compound, symmetry, system, method, remark, result
TiSiO4, Cmmm, -, PBE, doubtful, lowest Γ-point phonon frequency excluding acoustic modes (imaginary reported as negative) 25.95 cm⁻¹; one-third of the trace of the high-frequency dielectric tensor 5.748; long-wavelength index of refraction (isotropic average) 2.397
Ge3Si3N8, C2, -1.5% biaxial strain in the (001) plane, PBEsol, -, mean atomic volume 10 Å^3/atom